Simulation summary

[DFT-PBEsol] hydroxylated monoclinic ZrO2(-111) (bridging OH density 4.5 nm⁻²), band of the Zr-O stretch of O bonded to Mo and three Zr (mixed with the Mo-O stretch of O bonded to Mo and three Zr; Zr-O stretch of O bonded to Mo and Zr; one mode per cell) at the reacting site after the step O-H* + MoO2Cl2 → O-MoO2Cl* + HCl, cell area 1.3 nm² (remark: the product may have lower forms): mean length of the stretching bonds = 2.206 Å
[dielectric-dependent r²SCAN hybrid on r²SCAN geometries] GaAs (space group F-43m, #216), Ti_Ga at the As-core Lomer edge dislocation, Burgers vector 1/2⟨110⟩, line along ⟨110⟩, glide plane (001), core structure: 5/7 ring, one defect per 16.0 Å of line (remark: the same calculation in r2SCAN missed its lab check in Si; may be much too strong, as the cell's other dislocations add to the shear; includes the potential of a charged line, which depends on the cell; the crystal between the cell's cores is strongly sheared): binding energy to the dislocation (positive if they attract, Fermi level 47% of the way up the gap, charge -1 at the core and 0 in the bulk) = 0.81 eV